First-principles data

compound	symmetry	case	theory	remark	Hall carrier density at 295 K from the absolute value of the average Hall coefficient [×10²² cm⁻³]	Hall mobility at 295 K divided by the mean free path in nm [cm²/(V s)]
CaMgPd	Pnma, #62	geometry optimized at the r²SCAN level, axis convention b < a < c	LAK + Boltzmann transport with a constant mean free path	the same calculation in r2SCAN missed its lab check	6.17	0.630
Ba	Im-3m	r2SCAN structure	r²SCAN with spin–orbit coupling + Boltzmann transport with a constant mean free path	the same calculation in r2SCAN missed its lab check; the structure isn't fully relaxed	0.965	2.50